First-principles data

DFT-PBEsol predicts that Sc2AlN3 (I4/mmm) (+1.5% uniaxial strain along [001]) has a lowest optical phonon frequency at Γ (imaginary shown as negative) of 153.1 cm⁻¹.
HSE03 gives ordered Hf0.5Ti0.5Nb4 (No. 65) (+4.5% biaxial strain in (010), no Poisson relaxation) a theoretical bandgap energy of 0.0 eV.
DFT-HSE06 predicts that RhNiCuAl3 (No. 99) has a cell volume per atom of 13 Å³ per atom.
HISS predicts that NbAg4 (I4/m) has a lowest optical phonon frequency at Γ (imaginary shown as negative) of 113.7 cm⁻¹.
BEEF-vdW predicts that Sc2ZrGaC (No. 123) has a lowest optical phonon frequency at Γ (imaginary shown as negative) of 129.9 cm⁻¹.
DFT-HSE06 gives Ga2Al2N3P (No. 156) (+2.4% uniaxial strain parallel to [1-100]) a theoretical bandgap energy of 0.0 eV.
DFT-PBEsol gives RbCdClBr2 (No. 11) a theoretical minimum direct band gap of 3.070 eV.
PBEsol+SOC predicts that Ti2Sn (P63/mmc) (at 8 GPa) (remark: doubtful: the average over energy may be far from the value at the Fermi level itself, and can even change the other way) has a density of states N(E) averaged over approximately EF ± 0.2 eV of 0.566 states/eV per atom.
PET-OMAD-S (machine-learned potential) predicts that CaAg3Al2 (No. 65) has a GH of 40.91 GPa, a modulus of elasticity (Hill average) of 104.4 GPa, a Poisson's ratio (Voigt–Reuss–Hill average) of 0.276, a polycrystalline longitudinal elastic wave velocity vl of 4.656 km/s, a vt (polycrystal) of 2.591 km/s and a ΘD (elastic) of 322.1 K.
rigid-ion Morse (force field) predicts that ordered Sr0.5Ca0.5O (No. 141) (-1.5% uniaxial strain parallel to [110]) has an energy relative to the unstrained structure of 1.163 meV/atom and a longitudinal stress in uniaxial tension (+) or compression (−) of -1.612 GPa.
DFT-r2SCAN gives TaPt3Zn2 (No. 123) (lattice fixed to that of VPt3Zn2) (remark: without LO-TO splitting) a highest Γ-point phonon frequency of 235 cm⁻¹.
SOGGA gives ordered Sc0.25Al0.75N (No. 38) (-0.8% uniaxial strain parallel to [010]) a cell volume per atom of 11 Å³ per atom.
GW (G0W0@r²SCAN) predicts that Cu3NbSe2Te2 (Cmm2) has a theoretical minimum direct band gap of 2.197 eV.
DFT-PBEsol predicts that NaGaI4 (I-4) has a hole eff. mass (directional harmonic avg.) of 1.060 m_0, a GH of 0.69 GPa, a modulus of elasticity (Hill average) of 1.99 GPa, a C11 of 5.85 GPa and a C12 of 5.01 GPa.
DFT-r2SCAN gives La2MgO2 (I4/mmm) a theoretical bandgap energy of 0.0 eV.
WC gives Cs2PdTe2 (Immm) a ΔHf of -0.8 eV/atom.